formula	symmetry	case	functional	result
tin disulfide (SnS2)	R-3m	-2.4% uniaxial strain along [1-100]	LDA	E(ε) − E(0) 4.827 meV per atom; uniaxial stress (tension positive) -2.881 GPa
HgAsSb	P3m1	+1% biaxial strain in the (0001) plane	PBEsol	⟨σ∥⟩ (tension positive) 0.716 GPa